First-principles data

amorphous indium gallium oxide with an atomic In:Ga ratio of 1:1, O atom (bonded to 2 In and 1 Ga; 2.94 Å from the defect) at interstitial H (charge -1; as a hydroxyl; nearest metals Ga at 2.3 Å, Ga at 2.5 Å, In at 2.6 Å, Ga at 2.6 Å and In at 2.9 Å); HSE06 on r²SCAN geometries (remark: such values missed their lab check; a learned potential made the glass; metals trap two of the electrons, and in HSE06 such forms are almost never as stable as charge +1; includes a lasting rearrangement of the glass); ¹⁷O QCC (C_Q) 6.08 MHz
gaseous BHBr2, name: dibromoborane; binary-encounter-Bethe (BEB) theory on G0W0 levels//ωB97X-D3(BJ) (remark: this method missed its lab check); peak total electron-impact ionisation cross-section 10.6 Å²
Ge(001)-2×1 without spectator adsorbates, band of the bend of GeH bonded to three Ge (2 modes per cell) at the reacting site before the step I* + H* → HI(g) (at facing atoms of two dimer rows (Ge-I and Ge-H)), cell covering 2.6 square nanometres; GGA-PBEsol (remark: not checked against measurements); infrared band strength per cell for out-of-plane polarisation 0.1 km/mol
GaN, complex formed by Fe at the Ga position and F at the N position (Fe_Ga–F_N), charge +1, spin 2, about Cs symmetry, nucleus: Ga with 4 N at 1.94 to 1.95 Å, 3.01 Å from the atom with the most spin, mean of 2 alike; r²SCAN on HSE06 geometries; e²qQ/h for ⁶⁹Ga -2.66 MHz; atomic spin population (Voronoi partitioning) 0.009 electrons
2H-MoSe2, Er at the Mo position (Er_Mo); HSE; minimum Er–Se interatomic distance in charge state 0 2.69 angstrom; Δr(Er) from the lattice site, q = 0 0.01 angstrom; minimum Er–Se interatomic distance in charge state -1 2.68 angstrom; Δr(Er) from the lattice site, q = -1 0.01 angstrom; minimum Er–Se interatomic distance in charge state -2 2.68 angstrom; Δr(Er) from the lattice site, q = -2 0.03 angstrom
gas-phase silylation WH2Cp2 + SiHCl3 → WH(SiCl3)Cp2 + H2; ωB97X-D3(BJ); entropy of the singlet transition state relative to the separated reactants at 298 K and 1 bar -164.7 J/(mol K); zero-point energy correction to the activation enthalpy from separated reactants (singlet pathway) -7.1 kJ/mol
Si substituting for one N atom in the outermost layer of the TiN(100) surface, Si displaced from the lattice site after relaxation; rev-vdW-DF2 (remark: this method missed its lab check on pure metals); defect formation energy of substitutional Si at N site, referenced to elemental solid Si and gaseous NH3 minus 3/2 H2 1.86 eV
amorphous In-Ga-Zn oxide (In:Ga:Zn = 1:4:1), O atom (bonded to 3 Ga at 1.83 to 1.95 Å), defect-free, quenched sample 4; HSE06 on r²SCAN geometries (remark: such values missed their lab check; a learned potential made the glass); ¹⁷O QCC (C_Q) 5.04 MHz
gas-phase dissociative electron attachment e⁻ + GeMe3(dmp) → GeMe2(dmp)⁻ + CH3, dmp: 3-dimethylaminopropyl; PBE0-D3(BJ)//ωB97X-D3(BJ) (remark: not checked against measurements); thermochemical threshold at 0 K 2.14 eV
amorphous gallium zinc oxide with an atomic Ga:Zn ratio of 1:1, Ga atom (neighbours O at 1.82, 1.93 and 1.94 Å; H at 1.54 Å; nearest metal Zn at 3.09 Å; 1.54 Å from the defect) at an O vacancy holding one H (charge +1; as H on metal; the missing O was bonded to 2 Ga and 1 Zn; nearest metals Ga at 1.8 Å, Ga at 2.7 Å, Zn at 3.0 Å, Zn at 3.5 Å and Ga at 3.6 Å); r²SCAN ΔSCF (remark: not checked against measurements; a learned potential made the glass; without the cell's charged background, about 0.2 eV higher per unit of positive charge); ΔBE(Ga 2p) relative to the Ga mean in the defect-free film 0.43 eV
amorphous In2O3, O atom (bonded to 3 In; 2.58 Å from the defect) at an O vacancy holding one H (charge +1; as H on metal; the missing O was bonded to 4 In; nearest metals In at 2.3 Å, In at 2.4 Å, In at 2.5 Å, In at 2.5 Å and In at 3.0 Å); HSE06 on r²SCAN geometries (remark: such values missed their lab check; a learned potential made the glass); ¹⁷O QCC (C_Q) 4.95 MHz
a-InGaZnO (In:Ga:Zn = 4:1:1), In atom (with a share of the trapped electrons; neighbours O at 2.10, 2.13 and 2.14 Å; nearest metal In at 2.74 Å; 3.69 Å from the defect) at interstitial H (charge -1; as a hydroxyl; nearest metals Zn at 2.5 Å, In at 2.5 Å, In at 2.7 Å, In at 2.8 Å and In at 3.0 Å); LAK on r²SCAN geometries (remark: such values missed their lab check, which had only other elements; a learned potential made the glass; metals trap two of the electrons, and in HSE06 such forms are almost never as stable as charge +1; includes a lasting rearrangement of the glass); QCC C_Q for In-115 -316 MHz; EFG asymmetry parameter η 0.70
TS1 for Si–O bond cleavage in Si(OSiH3)(OH)F-OSiH3 (SiO2 cluster model) by aqueous H2PO4⁻, 3 further explicit waters, etchant at 1 mol/L, associative path; at this point: Si-O forms; ωB97M-V/SMD//B3LYP-D4; Wiberg bond index (WBI) for the Si-O bond to the departing group 0.72; IAO charge on the central Si atom 1.94 e; leaving O atom charge (IAO) -1.01 e; WBI(Si–O, forming) 0.20
a-InGaZnO (In:Ga:Zn = 5:1:6), O atom (bonded to 1 In, 1 Ga and 1 Zn; 3.04 Å from the defect) at an O vacancy with one H 2.1 Å away (charge -1; as H on metal; the missing O was bonded to 2 In and 2 Zn; the metals nearest to the vacant site are In at 1.4 Å, Zn at 2.2 Å, Zn at 2.6 Å, Zn at 2.7 Å and In at 2.7 Å); LAK on r²SCAN geometries (remark: such values missed their lab check; a learned potential made the glass; the structure isn't a minimum in HSE06; it may ionize in a larger cell; metals trap two of the electrons, and in HSE06 such forms are almost never as stable as charge +1); ¹⁷O QCC (C_Q) 4.68 MHz
amorphous Ga-Zn oxide (Ga:Zn = 1:5), Ga atom (bonded to 4 O; 3.68 Å from the defect) at an O vacancy holding one H (charge -1; as H on metal; the missing O was bonded to 1 Ga and 3 Zn; nearest metals Ga at 1.6 Å, Zn at 1.8 Å, Zn at 2.1 Å, Zn at 2.7 Å and Ga at 3.2 Å); LAK on r²SCAN geometries (remark: such values missed their lab check; a learned potential made the glass; metals trap two of the electrons, and in HSE06 such forms are almost never as stable as charge +1); ⁷¹Ga C_Q -11.3 MHz
SiO2 on fully strained Si0.75Ge0.25(110) (a_∥ = a_Si), Si dangling bond (backed by three Si, a centre of the Pb family) near the interface, 0.7 Å into the Si0.75Ge0.25 from interface 2, total charge 0, reaction: Si• + H2O → Si-OH + H; HISS (remark: one path at one site in one model; the bonds that change differ from those named; the released atom ends up bonded, not free; not checked against measurements); transition-state energy, E_TS, with the bare neutral dangling bond and H2O in the gas phase as the energy zero 1.37 eV